According to DFT-r2SCAN, a Zn atom (bonded to 4 O; 3.53 Å from the defect) at an O vacancy (charge 0; the missing O was bonded to 1 Ga and 2 Zn; nearest metals Ga at 1.5 Å, Zn at 1.6 Å, Zn at 1.7 Å, Zn at 3.5 Å and Zn at 3.6 Å) in amorphous gallium zinc oxide with an atomic Ga:Zn ratio of 1:1 (remark: such values missed their lab check; a learned potential made the glass) has a QCC C_Q for Zn-67 of 29.0 MHz and an EFG asymmetry parameter η of 0.69.

At the r2SCAN+rVV10 level, a top Zr atom (originally bonded to 6 F) carrying 1 NMe3 on β-ZrF4(100) (1.54 nm² cell) shows a Bader charge of the Zr atom of 2.84 e, a sum of the Bader charges of the ligands of 0.19 e, an outward atomic displacement of Zr of 0.08 Å, a shortest bond length between the Zr atom and the surface of 2.06 Å and a remaining surface coordination of the Zr atom, ligands excluded of 5.

According to rev-vdW-DF2, the band of the bend of SH bonded to Hf and Zn (the 4th highest in wavenumber of 4 such; one mode per cell) at the reacting site after the step S-H* + HfCl4 → S-HfCl3* + HCl on zinc-blende ZnS(110), with one H2S for each top Zn, a third of them split into SH and H (1.2 nm² cell) (remark: the product may have lower forms; less sure, as it couples to atoms that were held) has an ω_harm of 379 1/cm.

At the DFT-r2SCAN level, an O atom (bonded to 4 In; 3.11 Å from the defect) at an O vacancy (charge 0; the missing O was bonded to 4 In; nearest metals In at 1.7 Å, In at 2.2 Å, In at 2.4 Å, In at 2.8 Å and In at 3.3 Å) in amorphous indium gallium oxide with an atomic In:Ga ratio of 3:1 (remark: not checked against measurements; a learned potential made the glass; it may ionize in a larger cell; with the core hole its sign may differ) shows a ΔE_B(O 1s, initial state) with respect to the pristine-film O average of 0.14 eV and an O 1s binding energy shift without final-state effects, relative to the same atom in the absence of the defect of 0.14 eV.